Calculated properties

clean (100) surface of TiN, surface Ti atom (bonded to 5 N, and to Si of the adsorbate; 0.1 Å below the adsorbate-free surface's top heavy atom) beside reacted SiCl4 (split into Cl3Si (on Ti) and Cl (on Ti)), coverage 0.86 per nm² | RPBE ΔSCF on r2SCAN+rVV10 geometries (remark: its lab check passed, but had no case like this; its calibration, in a metal, may not carry over; other products may be lower) | core-level Ti 2p3/2 binding energy (from the Fermi level, calibrated to one measured line): 454.75 eV
pristine C54 TiSi2(001), surface Ti atom (bonded to 8 Si, and to C of the adsorbate; level with the adsorbate-free surface's top heavy atom) beside reacted SiMe3Cl (split into C3H9Si (on Si and Ti) and Cl (on Ti)), coverage 0.64 per nm² | PBEsol ΔSCF on r2SCAN+rVV10 geometries (remark: its lab check passed, but had no case like this; the thin slab distorts; the surface is metastable, as it has a lower form; its calibration, in a metal, may not carry over; other products may be lower) | core-level Ti 2p3/2 binding energy (from the Fermi level, calibrated to one measured line): 453.90 eV
monoclinic HfO2(010) sandwiched between TiN(001) electrodes, Ti atom (bonded to 5 N at 1.97 to 2.15 Å; in the electrode's outer plane) in a stack | LAK ΔSCF on r2SCAN geometries (remark: atoms' shifts narrowly missed their lab check; one small model of the interface; the stack has a lower, rebuilt form) | core-level Ti 2p3/2 binding energy (from the Fermi level, calibrated to one measured line): 454.96 eV | core-level Ti 2p binding-energy shift (relative to the mean line inside the electrode): -0.01 eV